First-principles data

Within r2SCAN, YNiAuIn in F-43m is found to have an average QTAIM charge of Y of 1.69 e, an average QTAIM charge of Ni of -0.65 e, an average QTAIM charge of Au of -1.26 e and an average QTAIM charge of In of 0.22 e.

Within r2SCAN, La6PtAg5 in Cmmm is found to have an average QTAIM charge of La of 1.34 e, an average QTAIM charge of Pt of -1.99 e and an average QTAIM charge of Ag of -1.21 e.

triclinic BiFe2SnO6 in P1 was studied in r²SCAN+U, where its average QTAIM charge of Bi equals 1.99 e, its average QTAIM charge of Fe equals 1.67 e, its average QTAIM charge of Sn equals 2.51 e and its average QTAIM charge of O equals -1.31 e.

Within r2SCAN, TbNi4As2 in P42/mnm is found to have an average QTAIM charge of Tb of 1.60 e, an average QTAIM charge of Ni of -0.04 e and an average QTAIM charge of As of -0.71 e.

hexagonal BaLa3S4 in P63/mmc was studied in r²SCAN+rVV10, where its average QTAIM charge of Ba equals 1.30 e, its average QTAIM charge of La equals 1.61 e and its average QTAIM charge of S equals -1.54 e.

monoclinic FeNbO4 in P2/c was studied in r²SCAN+U, where its average QTAIM charge of Fe equals 1.99 e, its average QTAIM charge of Nb equals 2.87 e and its average QTAIM charge of O equals -1.22 e.

monoclinic La3Cu3Ag in C2/m was studied in r2SCAN, where its average QTAIM charge of La equals 1.20 e, its average QTAIM charge of Cu equals -0.92 e and its average QTAIM charge of Ag equals -0.86 e.

Within r2SCAN, BaGa2SiO6 in C2/c is found to have an average QTAIM charge of Ba of 1.65 e, an average QTAIM charge of Ga of 1.97 e, an average QTAIM charge of Si of 3.33 e and an average QTAIM charge of O of -1.49 e.

tetragonal VRh4Ga3 in P4/mmm was studied in r2SCAN, where its average QTAIM charge of V equals 1.16 e, its average QTAIM charge of Rh equals -0.74 e and its average QTAIM charge of Ga equals 0.60 e.

Within r2SCAN, Ba4ScRu3O12 in R-3m is found to have an average QTAIM charge of Ba of 1.62 e, an average QTAIM charge of Sc of 2.09 e, an average QTAIM charge of Ru of 1.83 e and an average QTAIM charge of O of -1.17 e.

Within r2SCAN, cubic elemental iron in Fd-3m is found to have an average QTAIM charge of Fe of 0.00 e.

monoclinic Ti4Ni3Zn2 in C2/m was studied in r2SCAN, where its average QTAIM charge of Ti equals 1.12 e, its average QTAIM charge of Ni equals -1.05 e and its average QTAIM charge of Zn equals -0.66 e.